DFT results

At the r2SCAN+D3(BJ) level, a freestanding sheet of GaS (bilayer, 180° twist, S on top of Ga) shows a unit-cell edge length a of 3.575 Å, a nearest-neighbor distance averaged over all atoms of 2.327 Å, a thickness d from the bottommost to the topmost atom of 12.38 Å and a centre-to-centre interlayer spacing of 7.797 Å. According to MACE-MPA-0+D3(BJ) (machine-learned potential), orthorhombic BaSrZrSnO6 in #25 (SL with (m, n) = (2, 2)) has a volume of 14.4 Å3/atom. At the DFT-PBE level, monoclinic Fe2MnNiB4 in #6 (SL with (m, n) = (1, 1)) shows a magnetic moment per atom of 0.41 μB/atom. At the DFT-PBEsol level, trigonal RbAu3PBr in #156 shows a volume of 28.2 Å3/atom. According to DFT-PBE, monoclinic ordered InSb0.75As0.25 in #8 has a ΔHf of -0.13 eV per atom. According to DFT-PBEsol, trigonal AlBN2 in #156 has an electron band mass of 0.49 m0. At the rev-vdW-DF2 level, monoclinic SnGeSSe in #6 shows a volume of 24.1 Å3/atom. At the DFT-r2SCAN level, monoclinic CuNiInSb in #6 (SL with (m, n) = (1, 1)) shows an electronic density of states near the Fermi level (within about 0.4 eV) of 0.417 states/eV per atom. According to PET-OMat-S (machine-learned potential), HfNbN2 in P-6m2 has an incompressibility of 288 GPa. At the DFT-r2SCAN level, Co2Ni2CuPd in P3m1 (1 + 1 superlattice) shows a magnetic moment per atom of 0.92 μB/atom. According to DFT (LDA), monoclinic In2Ga2Sb3As in #8 (SL with (m, n) = (1, 1)) has a volume of 29.2 Å3/atom. At the DFT-PBEsol level, ScTlSeS in P2/m (1 + 1 superlattice) shows a ΔHf of -1.32 eV per atom. At the DFT-r2SCAN level, AgCuPdSn in Pm shows a calculated energy band gap of 0.00 eV. At the DFT-HSE06 level, a freestanding sheet of InTe (bilayer, parallel stacking, Te over Te) shows a VBM depth below vacuum of 5.57 eV. At the PBE+D3(BJ) level, a sheet of PtSe2 (two layers, parallel, Se over Pt) shows a calculated energy band gap of 0.65 eV. At the DFT-PBE level, hexagonal FeNi2 in #187 (remark: doubtful) shows a lattice constant c of 12.30 Å.